Calculated properties

| crystal | symmetry | functional | remark | energy of mixing from Y2Si3N4O3 and Sc2Si3N4O3 in the P-421m structure [meV/atom] |
|---|---|---|---|---|
| Y3ScSi6N8O6 | Cm | MACE-MPA-0 (machine-learned potential) | doubtful: the cell and its end members may not have kept one structure | -1.843 |
| YScSi3N4O3 | Cmm2 | HSE06 | doubtful: it includes the strain energy of another functional's geometry | 3.305 |